Calculated properties

According to rVV10, a sheet of cobalt(II) selenide (two layers, parallel, Se over Se) has a WF of 4.6 eV.

At the r2SCAN+D3(BJ) level, a sheet of nickel(II) telluride (two layers, parallel, Te over a deeper Te) shows a WF of 4.7 eV.